Computed values

Task: estimate the SCAN+rVV10 result for an Au-on-Nb substitution (AuNb) in 2H-NbS2 (1 in 8) (remark: doubtful: it includes the strain energy of another functional's geometry).
Answer: energy of substitution 4.2 eV